DFT results

Bi2O2Se [I4/mmm, #139], neutral Bi vacancy, 25-atom cell, from the pure elements
functional: DFT-PBEsol
formation energy: 4.46 eV

SrAg4AsSb [R3m, #160], neutral Ag vacancy (6-fold site), 28-atom cell, from the pure elements
functional: MACE-MPA-0 (machine-learned potential)
formation energy: 0.11 eV

YSi2TaO8 [I-4m2], neutral Si vacancy (site 2 of 2), 36-atom cell, from the pure elements
functional: DFT-PBE
remark: doubtful: it includes the strain energy of another functional's geometry
formation energy: 10.47 eV

RuGe [Pm-3m], neutral Ru vacancy, 32-atom cell, Ru-rich
functional: DFT-PBEsol
remark: doubtful
formation energy: 1.42 eV

In2AsP [P-4m2], neutral Cu interstitial, 32-atom cell, from the pure elements
functional: SevenNet-l3i5 (machine-learned potential)
formation energy: 0.95 eV

Li3As (lithium arsenide) [Fm-3m, #225], neutral As vacancy, 64-atom cell, Li-rich
functional: MACE-MPA-0+D3(BJ) (machine-learned potential)
formation energy: 1.02 eV

MgZnO2 (magnesium zinc oxide) [I41/amd, #141], neutral Mg vacancy, 32-atom cell, from the pure elements
functional: SevenNet-0 (machine-learned potential)
formation energy: 6.91 eV

InGaAl2O6 (indium gallium aluminum oxide) [Cm, #8], neutral O vacancy (next to 1 Al and 2 Ga), 30-atom cell, from the pure elements
functional: PBEsol+D3(BJ)
remark: doubtful: it includes the strain energy of another functional's geometry
formation energy: 4.34 eV

Ge3Si3N8 [R3], neutral O interstitial, 28-atom cell, from the pure elements
functional: PBE+D3(BJ)
remark: doubtful: it includes the strain energy of another functional's geometry
formation energy: 0.67 eV

intermetallic ScAl [R-3m, #166], neutral Sc-on-Al antisite, under +4.5% of biaxial strain in the (111) plane, 32-atom cell, Sc-rich
functional: MACE-MPA-0 (machine-learned potential)
formation energy: 0.03 eV

EuGe2-type CaSi2 [P-3m1], neutral Ca vacancy, 27-atom cell, Ca-rich
functional: PET-OMAD-S (machine-learned potential)
formation energy: 2.28 eV

ZrTi5N6 (zirconium titanium nitride) [C2/m, #12], neutral N vacancy (next to 6 Ti), 24-atom cell, from the pure elements
functional: MACE-MPA-0 (machine-learned potential)
formation energy: 2.62 eV

intermetallic LiMg14Sn [Amm2, #38], neutral Mg vacancy (site 6 of 7), 32-atom cell, from the pure elements
functional: DFT-PBEsol
formation energy: 0.69 eV

In2Al2As3P [Fmm2], neutral As vacancy (site 2 of 2), 40-atom cell, from the pure elements
functional: r2SCAN+D3(BJ)-ATM
remark: doubtful: it includes the strain energy of another functional's geometry
formation energy: 3.84 eV

rock-salt ScAs [Fm-3m], neutral Sc-on-As antisite, 32-atom cell, As-rich
functional: DFT (r2SCAN)
remark: doubtful: it includes the strain energy of another functional's geometry
formation energy: 8.91 eV

SnSi4C5 [I-4, #82], neutral Si vacancy, 30-atom cell, from the pure elements
functional: DFT-PBEsol
formation energy: 8.11 eV

Pt2Si3 (platinum silicide) [P63/mmc, #194], neutral Si-on-Pt antisite, 40-atom cell, Pt-rich
functional: LAK
remark: doubtful: it includes the strain energy of another functional's geometry
formation energy: 3.28 eV

Zr4C3N [Pm-3m, #221], neutral C-on-N antisite, 32-atom cell, from the pure elements
functional: MACE-MPA-0 (machine-learned potential)
formation energy: 2.03 eV

YB6 [Pm-3m], neutral Y vacancy, 28-atom cell, Y-rich
functional: DFT (r2SCAN)
formation energy: 3.00 eV

α-Ti [P63/mmc], neutral H interstitial, 36-atom cell, from the pure elements
functional: DFT (r2SCAN)
formation energy: -0.51 eV

ZrMoSe2Te2 [Pm, #6], neutral Se vacancy (site 2 of 2), 24-atom cell, from the pure elements
functional: PET-MAD-S 1.6 (machine-learned potential)
remark: doubtful: it includes the strain energy of another functional's geometry
formation energy: 2.98 eV

intermetallic Mg7La [P4/mmm, #123], neutral Mg vacancy (site 2 of 4), under +2% of biaxial strain in the (001) plane, 64-atom cell, La-rich
functional: DFT-PBEsol
formation energy: 1.76 eV

PbSnSTe [R3m, #160], neutral Te vacancy, 28-atom cell, from the pure elements
functional: PBE+rVV10L
remark: doubtful
formation energy: 1.58 eV

Sn2GeSeTe2 [P3m1], neutral Sn vacancy (next to 6 Te), 24-atom cell, from the pure elements
functional: DFT (LDA)
remark: doubtful
formation energy: 0.73 eV